| Compound | Space group | System | Method | Remark | Result |
|---|---|---|---|---|---|
| orthorhombic K4Cu3O5B | Pnma, orthorhombic | temperature: 300 | r²SCAN+U | - | r2SCAN+U BTE 4ph share of heat-carrying phonon scattering at T = 300 K 24.9 %; MFP above which phonons contribute half of κ_L at 300 K from the Boltzmann transport equation with r²SCAN+U 9.8 nm |
| triclinic Zn3Mg2O8H8Br6 | P-1, triclinic | - | r²SCAN+rVV10 | - | density ρ 3.71 g/cc; energy relative to competing phases -17 meV per atom; cohesive energy 3.52 eV/atom |
| hexagonal VLiS2 | P6_3/mmc, hexagonal | - | r2SCAN | - | largest site-resolved magnetic moment 1.19 Bohr magnetons; saturation magnetisation μ_0M_s 0.00 T; magnetic energy difference ΔE = E_other − E_FM (lowest-energy other order) -70 meV per magnetic atom |
| HfTa2Nb5 | Cmmm | - | r2SCAN | - | theoretical band gap E_g 0.00 eV |
| hexagonal MoZnN2 | P6_3mc, hexagonal | - | r²SCANh | without LO-TO splitting | highest-frequency Γ mode without LO–TO splitting 894 cm⁻¹ |
| rhombohedral ZnGd2As2O | R-3m, rhombohedral | - | LAK | - | largest site-resolved magnetic moment 7.02 Bohr magnetons; saturation magnetisation μ_0M_s 0.00 T; magnetic energy difference ΔE = E_other − E_FM (lowest-energy other order) -7 meV per magnetic atom |
| BaSnGeSbAs | Pm | - | HSE06 | - | theoretical smallest direct band-gap energy E_g,dir 0.50 eV; density ρ 5.53 g/cc; energy relative to competing phases 43 meV per atom |
| monoclinic SnCs5P3 | P2_1/c, monoclinic | - | r2SCAN | - | density ρ 4.27 g/cc; energy relative to competing phases 23 meV per atom; cohesive energy 2.34 eV/atom |